DFT results

gaseous Al2(NHtBu)2Cl4, from the solid, SG P21/c, 2 formula units in the primitive cell, packing transferred from the Ga analogue (hypothetical) | rev-vdW-DF2 | lowest harmonic vibrational frequency 11 cm⁻¹